Simulation summary

compound, space group, theory, energy of mixing from HfO2 and TiO2 in the C2/m structure [meV/atom]
Hf1 O6 Ti2, C2, SevenNet-l3i5 (machine-learned potential), 11.43